At the r²SCAN + transition-state theory with a kT/h prefactor level, a threefold-coordinated Si atom with one dangling bond and three Si neighbours, near the interface between Al2O3 and Si(001) (0.5 Å into the Si from interface 2, the lower (001) face of Si against Al2O3, total charge 0, reaction: Si-H → bare Si + H in a nearby bond) (remark: one path at one site in one model; the same calculation in HSE06 missed its lab check) shows a lg(kf/s⁻¹), ZPE-corrected, at 125 °C of -15.8, a lg(kf/s⁻¹), ZPE-corrected, at 400 °C of -3.9, a log10 of the ZPE-corrected reverse rate constant in s⁻¹ at 125 °C of 5.0 and a log10 of the ZPE-corrected reverse rate constant in s⁻¹ at 400 °C of 8.4.
According to HSE06 + transition-state theory with a kT/h prefactor, an O vacancy near the interface of SiO2 on the polar faces of Al0.25Ga0.75N (1.0 Å into the amorphous SiO2 from interface 1, the metal face, (0001), of Al0.25Ga0.75N against SiO2, total charge +1, reaction: H in the O vacancy → the vacancy + H on a nearby anion) (remark: one path at one site in one model; not checked against measurements) has a lg(kf/s⁻¹), ZPE-corrected, at 125 °C of -10.1 and a lg(kf/s⁻¹), ZPE-corrected, at 400 °C of -0.5.
According to HISS + transition-state theory with a kT/h prefactor, O vacancy near the amorphous SiO2/amorphous InGaZnO4 interface (model 2) (1.8 Å into the amorphous SiO2 from interface 1, total charge 0, reaction: Si-Si + NH3 → Si-NH2 + H-Si) (remark: one path at one site in one model; may include a change elsewhere in the stack; more than one step, with one saddle converged; not checked against measurements) has a lg(kf/s⁻¹), ZPE-corrected, at 125 °C of 7.1, a lg(kf/s⁻¹), ZPE-corrected, at 400 °C of 9.7, a log10 of the ZPE-corrected reverse rate constant in s⁻¹ at 125 °C of -26.1 and a log10 of the ZPE-corrected reverse rate constant in s⁻¹ at 400 °C of -9.9.
At the r²SCAN + transition-state theory with a kT/h prefactor level, an O monovacancy near the interface of Al2O3-capped, Ga-terminated GaAs(001) (2.5 Å into the amorphous Al2O3 from interface 1, the upper cation-terminated (001) face of GaAs against Al2O3, total charge +1, reaction: H in the O vacancy → the vacancy + H on a nearby anion) (remark: one path at one site in one model; may include a change elsewhere in the stack; not checked against measurements) shows a lg(kf/s⁻¹), ZPE-corrected, at 125 °C of -11.3 and a lg(kf/s⁻¹), ZPE-corrected, at 400 °C of -1.2.
According to r²SCAN+rVV10 + transition-state theory with a kT/h prefactor, an O vacancy near the interface of SiO2 on the polar faces of 4H-SiC (0.4 Å into the amorphous SiO2 from interface 2, the C face, (000-1), of 4H-SiC against SiO2, total charge 0, reaction: Si-C + H2 → Si-H + H-C) (remark: one path at one site in one model; not checked against measurements) has a lg(kf/s⁻¹), ZPE-corrected, at 125 °C of 3.0, a lg(kf/s⁻¹), ZPE-corrected, at 400 °C of 7.3, a log10 of the ZPE-corrected reverse rate constant in s⁻¹ at 125 °C of -19.4 and a log10 of the ZPE-corrected reverse rate constant in s⁻¹ at 400 °C of -6.0.
According to HISS + transition-state theory with a kT/h prefactor, a-HfO2/a-InGa3Zn2O8 interface with a nearby oxygen vacancy (5.8 Å into the amorphous HfO2 from interface 1, total charge +1, reaction: H in the O vacancy → the vacancy + H on a nearby anion) (remark: one path at one site in one model; may include a change elsewhere in the stack; not checked against measurements) has a lg(kf/s⁻¹), ZPE-corrected, at 125 °C of -22.1 and a lg(kf/s⁻¹), ZPE-corrected, at 400 °C of -7.5.
At the r²SCAN+rVV10 + transition-state theory with a kT/h prefactor level, regular aluminum-oxygen bond near the interface of amorphous ZrO2 on amorphous Al2O3 (1.0 Å into the amorphous Al2O3 from interface 1, total charge 0, reaction: Al-O + H2 → Al-H + H-O) (remark: one path at one site in one model; not checked against measurements) shows a lg(kf/s⁻¹), ZPE-corrected, at 125 °C of 9.2, a lg(kf/s⁻¹), ZPE-corrected, at 400 °C of 10.9, a log10 of the ZPE-corrected reverse rate constant in s⁻¹ at 125 °C of 10.0 and a log10 of the ZPE-corrected reverse rate constant in s⁻¹ at 400 °C of 11.4.
At the HISS + transition-state theory with a kT/h prefactor level, a Si dangling bond (backed by two O and one Ge) near the interface of SiO2 on Ge(001) (1.1 Å into the amorphous SiO2 from interface 2, total charge 0, reaction: Si-H → bare Si + H in a nearby bond) (remark: one path at one site in one model; a route with other bond changes is lower; the same calculation in HSE06 missed its lab check) shows a lg(kf/s⁻¹), ZPE-corrected, at 125 °C of -34.3, a lg(kf/s⁻¹), ZPE-corrected, at 400 °C of -14.8, a log10 of the ZPE-corrected reverse rate constant in s⁻¹ at 125 °C of -0.1 and a log10 of the ZPE-corrected reverse rate constant in s⁻¹ at 400 °C of 5.5.
At the HISS + transition-state theory with a kT/h prefactor level, a dangling bond on an In atom bonded to two P and one O, close to the interface of In-terminated InP(001) with Al2O3 (0.4 Å into the InP from interface 2, the lower cation-terminated (001) face of InP against Al2O3, total charge 0, reaction: In-H → bare In + H in a nearby bond) (remark: one path at one site in one model; the bonds that change differ from those named; not checked against measurements) shows a lg(kf/s⁻¹), ZPE-corrected, at 125 °C of -3.2 and a lg(kf/s⁻¹), ZPE-corrected, at 400 °C of 3.6.
According to LC-ωPBE + transition-state theory with a kT/h prefactor, a threefold-coordinated Ge atom with one dangling bond and three O neighbours, near the interface between GeO2 and Ge(111) (5.9 Å into the amorphous GeO2 from interface 2, total charge 0, reaction: Ge• + H2 → Ge-H + H) (remark: one path at one site in one model; not checked against measurements) has a lg(kf/s⁻¹), ZPE-corrected, at 125 °C of 1.2, a lg(kf/s⁻¹), ZPE-corrected, at 400 °C of 6.2, a log10 of the ZPE-corrected reverse rate constant in s⁻¹ at 125 °C of 10.9 and a log10 of the ZPE-corrected reverse rate constant in s⁻¹ at 400 °C of 12.0.
According to HISS + transition-state theory with a kT/h prefactor, a-HfO2/a-In3GaZn2O8 interface with a nearby oxygen vacancy (2.0 Å into the amorphous In3GaZn2O8 from interface 2, total charge +2, reaction: H in the O vacancy + H on a nearby anion → the vacancy + H2) (remark: one path at one site in one model; not checked against measurements) has a lg(kf/s⁻¹), ZPE-corrected, at 125 °C of -3.2, a lg(kf/s⁻¹), ZPE-corrected, at 400 °C of 3.6, a log10 of the ZPE-corrected reverse rate constant in s⁻¹ at 125 °C of 9.2 and a log10 of the ZPE-corrected reverse rate constant in s⁻¹ at 400 °C of 10.9.
At the HISS + transition-state theory with a kT/h prefactor level, a Si dangling bond (backed by three Si, a model of the Pb1 centre) near the interface of Si4O5N2 layer on Si(001) (1.0 Å into the Si from interface 2, total charge 0, reaction: Si-H → bare Si + H on a nearby anion) (remark: one path at one site in one model; the same calculation in HSE06 missed its lab check) shows a lg(kf/s⁻¹), ZPE-corrected, at 125 °C of -14.3 and a lg(kf/s⁻¹), ZPE-corrected, at 400 °C of -2.9.
At the HISS + transition-state theory with a kT/h prefactor level, a Si dangling bond (backed by two Si and one Ge, a centre of the Pb family) near the interface of SiO2 on fully strained Si0.75Ge0.25(001) (a∥ = a_Si) (0.9 Å into the Si0.75Ge0.25 from interface 1, total charge 0, reaction: Si-Cl + H2O → Si-OH + HCl) (remark: one path at one site in one model; not checked against measurements) shows a lg(kf/s⁻¹), ZPE-corrected, at 125 °C of 4.2, a lg(kf/s⁻¹), ZPE-corrected, at 400 °C of 8.0, a log10 of the ZPE-corrected reverse rate constant in s⁻¹ at 125 °C of 8.5 and a log10 of the ZPE-corrected reverse rate constant in s⁻¹ at 400 °C of 10.5.
According to LC-ωPBE + transition-state theory with a kT/h prefactor, a Ge dangling bond with mixed back-bonding (two Si, one Ge) near SiO2-covered relaxed Si0.25Ge0.75(001) (1.4 Å into the Si0.25Ge0.75 from interface 1, total charge 0, reaction: Ge• + H2 → Ge-H + H) (remark: one path at one site in one model; the released atom ends up bonded, not free; the same calculation in HSE06 missed its lab check) has a lg(kf/s⁻¹), ZPE-corrected, at 125 °C of -1.5 and a lg(kf/s⁻¹), ZPE-corrected, at 400 °C of 4.6.
According to RPBE + transition-state theory with a kT/h prefactor, a Si dangling bond (backed by two Si and one O) near the interface of HfSiO4 on Si(001) (0.6 Å into the Si from interface 2, the lower (001) face of Si against HfSiO4, total charge 0, reaction: Si-H → bare Si + H in a nearby bond) (remark: one path at one site in one model; the same calculation in HSE06 missed its lab check) has a lg(kf/s⁻¹), ZPE-corrected, at 125 °C of -18.5 and a lg(kf/s⁻¹), ZPE-corrected, at 400 °C of -5.4.
At the r²SCAN + transition-state theory with a kT/h prefactor level, an interface-adjacent O vacancy for o-Hf0.5Zr0.5O2(100) on a-SiO2 (5.0 Å into the amorphous SiO2 from interface 1, total charge 0, reaction: Si-Si + H2O → Si-OH + H-Si) (remark: one path at one site in one model; may include a change elsewhere in the stack; the start differs between HSE06 and r2SCAN; not checked against measurements) shows a lg(kf/s⁻¹), ZPE-corrected, at 125 °C of -2.2 and a lg(kf/s⁻¹), ZPE-corrected, at 400 °C of 4.2.